## Al3Ir3Zr2HfMg3 (Imm2)
evGW0@r2SCAN results
theoretical band gap E_g: 1.56 eV

## Ag2CuSiTe4 (I-42m), +3% uniaxial strain along [001]
DFT-LDA results
theoretical band gap E_g: 0.00 eV

## Hf2Ti2CN3 (Imm2), in the Ti2Nb2CN3 lattice
HSE12+SOC results
theoretical band gap E_g: 0.00 eV

## ScCuCl4 (I-4), in the CuInCl4 lattice
HSE06 hybrid DFT results
remark: doubtful: it relaxed to a cell whose proportions differ from the given one's by over 8%
theoretical band gap E_g: 4.02 eV